| Compound | Space group | Case | Method | Electron drift mobility along the second-best axis at room temperature from AMSET [cm²/(V s)] | Relative contribution of polar optical phonons to electron scattering in the pure crystal at room temperature [%] | Polar optical phonon scattering rate of electrons in the pure crystal at room temperature [per ps] | μn from AMSET at room temperature and 10¹⁹ electrons/cm³ [cm²/(V s)] | σ (AMSET, ne = 10¹⁹ cm⁻³, T = 300 K) [S/cm] | Peak n-type thermoelectric power factor S²σ at room temperature along the most favorable axis, from AMSET [μW/(cm K²)] |
|---|---|---|---|---|---|---|---|---|---|
| ZrTe₂O₈ | C2/c, no. 15 | temperature: 300, carriers: electrons, doping: 19 | r2SCAN | 98 | 95 | 32.8 | 81 | 129 | 4.5 |
| KMgP | P4/nmm | temperature: 300, carriers: electrons, doping: 19 | r2SCAN | 127 | 99 | 58.2 | 165 | 264 | 5.5 |
| Be4Te3Se | P-43m | temperature: 300, carriers: electrons, doping: 19 | r2SCAN | 384 | 80 | 8.4 | 98 | 158 | 13.5 |
| NaSrP | P-62m | temperature: 300, carriers: electrons, doping: 19 | r2SCAN | 29 | 99 | 79.9 | 89 | 142 | 14.2 |
| PbHfS₃ | Pnma, no. 62 | temperature: 300, carriers: electrons, doping: 19 | r2SCAN | 22 | 97 | 128.9 | 17 | 28 | 9.8 |